DFT results

DD-PBE0 on HSE06 geometries run on quartz-type germanium oxide, germanium-site yttrium paired with oxygen-site nitrogen, charge state 0, total spin 1, approximate point group C1 finished: net spin on all the Ge atoms = 0.01 electrons, net spin on all the N atoms = 1.89 electrons, net spin on all the O atoms = 0.11 electrons, net spin on all the Y atoms = 0.00 electrons